Calculated properties

Formula	Symmetry	Case	Functional	Tensile Cauchy stress σ at a strain of 1% [GPa]	Tensile Cauchy stress σ at a strain of 2.5% [GPa]	Tensile Cauchy stress σ at a strain of 5% [GPa]	Tensile Cauchy stress σ at a strain of 7.5% [GPa]	Tensile Cauchy stress σ at a strain of 10% [GPa]	Tensile Cauchy stress σ at a strain of 12.5% [GPa]
indium arsenide	F-43m	constant hydrostatic P = 4 GPa, tension ∥ [100], other σij relaxed, σ and ε referenced to the state under P alone	DFT-PBEsol	0.48	1.22	2.62	4.13	5.77	7.46